When GaPOSeS2 (P1, triclinic) is calculated with HSE06 (remark: doubtful: it includes the strain energy of another functional's geometry), the excess enthalpy over a mechanical mixture of P1 GaPOS3 and P1 GaPOSe3 is 1.854 meV atom⁻¹.